Pt₃Ni₅ (space group R3m) was studied in MACE-MPA-0 (machine-learned potential), where its frequency of the lowest Γ-point optical mode (negative values denote imaginary frequencies) equals 36.33 cm⁻¹.
Within PET-OMat-S (machine-learned potential), CoCu2Al (space group C2/m) is found to have a frequency of the lowest Γ-point optical mode (negative values denote imaginary frequencies) of 85.72 cm⁻¹.
Mn2FeNi (space group I-4m2) was studied in SevenNet-l3i5 (machine-learned potential) (remark: doubtful: it relaxed to a cell whose proportions differ from the given one's by over 8%), where its frequency of the lowest Γ-point optical mode (negative values denote imaginary frequencies) equals 143.9 cm⁻¹.
MnRhCoGa (space group F-43m) was studied in GGA-PBEsol, where its frequency of the lowest Γ-point optical mode (negative values denote imaginary frequencies) equals 206.8 cm⁻¹.
V₅Sn (space group Cmmm) was studied in PET-OMAD-S (machine-learned potential), where its frequency of the lowest Γ-point optical mode (negative values denote imaginary frequencies) equals 117.6 cm⁻¹.
Within GGA-PBEsol, GaAl₄P₄As (space group Imm2) is found to have a frequency of the lowest Γ-point optical mode (negative values denote imaginary frequencies) of 76.48 cm⁻¹.
Mg₆Pt₅Ag (space group P2/m) was studied in PET-OMAD-S (machine-learned potential), where its frequency of the lowest Γ-point optical mode (negative values denote imaginary frequencies) equals 53.50 cm⁻¹.
Hf2TiCrN4 (space group I-4m2) was studied in SevenNet-0 (machine-learned potential), where its frequency of the lowest Γ-point optical mode (negative values denote imaginary frequencies) equals 59.36 cm⁻¹.